Simulation summary

formula & symmetry & system & method & remark & result \\
\hline
TiB$_{2}$ & P6/mmm & structure type AlB$_{2}$, tensile axis ∥ [0001], other σ$_{ij}$ = 0 & RPBE & the same calculation in r2SCAN missed its lab check; in r2SCAN an instability sets in before the peak & tensile σ$_{ideal}$ (first true-stress peak) 58.1 GPa \\
TiN & Fm-3m & ordered alloy with niobium at a site fraction x = 1/8 on the titanium sublattice, neutral Ti7NbN8 cell of symmetry Fm-3m, in tension along [100], other stresses relaxed & RPBE & not checked against measurements; earlier instabilities weren't tested; the pure host has one before its peak & tensile σ$_{ideal}$ (first true-stress peak) 28.3 GPa; engineering tensile strain at peak stress 12.5 % \\